The (001) surface of Y4PdNi (C2/c) (10.2 Å film) was studied in PET-OMat-S (machine-learned potential), where its surface formation energy equals 0.88 J m-2. monoclinic Cd4Pt4SiGe3 (Pm) was studied in DFT-PBEsol, where its volume equals 17.2 A^3/atom. Within TPSSh, a Rb_{Cs} center (site 2 of 3) in tetragonal Cs3KS2 (P-4m2) (site fraction 1/12) is found to have a calculated largest gap near EF of 2.924 eV and a calculated highest occupied to lowest unoccupied eigenvalue gap of 2.924 eV. Within MS-PBEl, a neutral O_{i} center in rhombohedral YInSe2 (R3m) (28-site supercell, all Δμ = 0 relative to the elemental phases) (remark: doubtful: it includes the strain energy of another functional's geometry) is found to have a formation energy of -2.19 eV.